First-principles data

[DFT-r2SCAN] Nb2SnC MAX phase (P63/mmc): occupation n_4d per Nb atom = 4.2, Nb 4d-band center vs. EF (occupied states) = -3.27 eV, occupation n_5s per Sn atom = 1.4, Sn 5s-band center vs. EF (occupied states) = -8.00 eV, occupation n_5p per Sn atom = 2.7, Sn 5p-band center vs. EF (occupied states) = -3.63 eV
[DFT-r2SCAN] Ag3NSeO3 (R3c): occupation n_4d per Ag atom = 9.8, silver 4d band centre (filled states only, valence band top at zero) = -2.64 eV, occupation n_2p per N atom = 4.3, nitrogen 2p band centre (filled states only, valence band top at zero) = -3.58 eV, occupation n_4p per Se atom = 1.5, selenium 4p band centre (filled states only, valence band top at zero) = -6.98 eV
[DFT-r2SCAN] intermetallic Ba2Pt5Au5 (Pmmm): occupation n_5p per Ba atom = 6.0, Ba 5p-band center vs. EF (occupied states) = -13.15 eV, occupation n_5d per Pt atom = 9.2, Pt 5d-band center vs. EF (occupied states) = -2.57 eV, occupation n_5d per Au atom = 9.7, Au 5d-band center vs. EF (occupied states) = -4.35 eV
[DFT-r2SCAN] Cs2Sb4O11 (C2/m): occupation n_2p per O atom = 5.1, oxygen 2p band centre (filled states only, valence band top at zero) = -1.97 eV
[DFT-r2SCAN] cesium rubidium bismuth fluoride CsRbBiF6 (P-31c): occupation n_6p per Bi atom = 0.9, bismuth 6p band centre (filled states only, valence band top at zero) = -4.76 eV, occupation n_2p per F atom = 5.6, fluorine 2p band centre (filled states only, valence band top at zero) = -3.22 eV
[DFT-r2SCAN] TaNbCAs (P63mc): occupation n_4s per As atom = 1.5, As 4s-band center vs. EF (occupied states) = -12.19 eV, occupation n_4p per As atom = 3.6, As 4p-band center vs. EF (occupied states) = -4.26 eV
[DFT-r2SCAN] intermetallic BaIn11Ga (C2/m): occupation n_5p per Ba atom = 6.0, Ba 5p-band center vs. EF (occupied states) = -14.38 eV, occupation n_5s per In atom = 1.3, In 5s-band center vs. EF (occupied states) = -4.77 eV, occupation n_5p per In atom = 1.8, In 5p-band center vs. EF (occupied states) = -3.40 eV
[DFT-r2SCAN] Bi2CmTiNbO9 (P21): occupation n_6s per Bi atom = 1.8, bismuth 6s band centre (filled states only, valence band top at zero) = -8.40 eV, occupation n_6p per Bi atom = 1.3, bismuth 6p band centre (filled states only, valence band top at zero) = -3.81 eV, Cm 6d PDOS per atom integrated over occupied states = 1.1, occupied Cm 6d band center relative to the VBM = -3.41 eV
[DFT-r2SCAN] sarcopside-type tribasic magnesium phosphate: occupation n_3p per P atom = 1.0, phosphorus 3p band centre (filled states only, valence band top at zero) = -5.08 eV, occupation n_2p per O atom = 5.2, oxygen 2p band centre (filled states only, valence band top at zero) = -2.70 eV
[DFT-r2SCAN] cesium thallium scandium fluoride CsTl2ScF6 (P21/c): occupation n_5p per Cs atom = 5.9, cesium 5p band centre (filled states only, valence band top at zero) = -5.97 eV, occupation n_6s per Tl atom = 1.9, thallium 6s band centre (filled states only, valence band top at zero) = -1.97 eV, occupation n_6p per Tl atom = 0.4, thallium 6p band centre (filled states only, valence band top at zero) = -2.82 eV
[r2SCAN+rVV10] K4NaCuO2S (P4/mmm): occupation n_3p per S atom = 5.3, sulfur 3p band centre (filled states only, valence band top at zero) = -1.32 eV
[DFT-r2SCAN] intermetallic Sc4PdInAl2 (R-3m): occupation n_5p per In atom = 2.4, In 5p-band center vs. EF (occupied states) = -2.96 eV, occupation n_3p per Al atom = 2.5, Al 3p-band center vs. EF (occupied states) = -2.46 eV
[DFT-r2SCAN] CsTlCO3 (C2/m): occupation n_2p per C atom = 1.4, carbon 2p band centre (filled states only, valence band top at zero) = -5.66 eV, occupation n_2p per O atom = 4.8, oxygen 2p band centre (filled states only, valence band top at zero) = -2.89 eV
[DFT-r2SCAN] intermetallic SrRhPd2Ga4 (R-3m): occupation n_4d per Rh atom = 8.4, Rh 4d-band center vs. EF (occupied states) = -2.80 eV, occupation n_4d per Pd atom = 9.3, Pd 4d-band center vs. EF (occupied states) = -3.63 eV, occupation n_4s per Ga atom = 1.2, Ga 4s-band center vs. EF (occupied states) = -6.63 eV
[DFT-r2SCAN] hafnium silver antimonide Hf10AgSb5 (I422): occupation n_5d per Hf atom = 3.2, Hf 5d-band center vs. EF (occupied states) = -2.05 eV, occupation n_4d per Ag atom = 9.6, Ag 4d-band center vs. EF (occupied states) = -5.75 eV, occupation n_5s per Sb atom = 1.4, Sb 5s-band center vs. EF (occupied states) = -10.73 eV
[DFT-r2SCAN] Sr3VN3 (Cmcm): occupation n_3d per V atom = 3.5, vanadium 3d band centre (filled states only, valence band top at zero) = -2.04 eV, occupation n_2p per N atom = 4.5, nitrogen 2p band centre (filled states only, valence band top at zero) = -2.37 eV
[DFT-r2SCAN] intermetallic La2YGa2 (C2/m): occupation n_4s per Ga atom = 1.2, Ga 4s-band center vs. EF (occupied states) = -5.93 eV, occupation n_4p per Ga atom = 2.3, Ga 4p-band center vs. EF (occupied states) = -1.36 eV
[r2SCAN+U] lanthanum uranium oxide LaU2O7 (P21/m): occupation n_5f per U atom = 2.4, uranium 5f band centre (filled states only, valence band top at zero) = -2.63 eV, occupation n_2p per O atom = 4.6, oxygen 2p band centre (filled states only, valence band top at zero) = -3.40 eV
[DFT-r2SCAN] Ti4RuAg (P4/mmm): occupation n_3d per Ti atom = 2.9, Ti 3d-band center vs. EF (occupied states) = -1.35 eV, occupation n_4d per Ru atom = 7.4, Ru 4d-band center vs. EF (occupied states) = -2.79 eV, occupation n_4d per Ag atom = 9.7, Ag 4d-band center vs. EF (occupied states) = -5.33 eV
[DFT-r2SCAN] intermetallic ZrRuAl3 (Pm-3m): occupation n_4d per Zr atom = 3.2, Zr 4d-band center vs. EF (occupied states) = -2.72 eV, occupation n_4d per Ru atom = 7.6, Ru 4d-band center vs. EF (occupied states) = -2.69 eV, occupation n_3p per Al atom = 2.1, Al 3p-band center vs. EF (occupied states) = -3.64 eV
[DFT-r2SCAN] intermetallic Zn4Ga4Al3 (P-1): occupation n_3p per Al atom = 2.5, Al 3p-band center vs. EF (occupied states) = -4.45 eV
[DFT-r2SCAN] cesium cadmium tin fluoride Cs3Cd2SnF9 (P-3m1): occupation n_5p per Cs atom = 5.9, cesium 5p band centre (filled states only, valence band top at zero) = -7.41 eV, occupation n_4d per Cd atom = 9.9, cadmium 4d band centre (filled states only, valence band top at zero) = -7.23 eV, occupation n_5s per Sn atom = 1.8, tin 5s band centre (filled states only, valence band top at zero) = -3.50 eV
[DFT-r2SCAN] niobium vanadium tin carbide NbVSnC (P-3m1): occupation n_4d per Nb atom = 4.2, Nb 4d-band center vs. EF (occupied states) = -3.36 eV, occupation n_3d per V atom = 3.9, V 3d-band center vs. EF (occupied states) = -2.51 eV, occupation n_5s per Sn atom = 1.4, Sn 5s-band center vs. EF (occupied states) = -7.92 eV
[DFT-r2SCAN] ZrPdCu (I4mm): occupation n_4d per Zr atom = 3.1, Zr 4d-band center vs. EF (occupied states) = -2.67 eV, occupation n_4d per Pd atom = 9.2, Pd 4d-band center vs. EF (occupied states) = -3.69 eV, occupation n_3d per Cu atom = 9.7, Cu 3d-band center vs. EF (occupied states) = -3.30 eV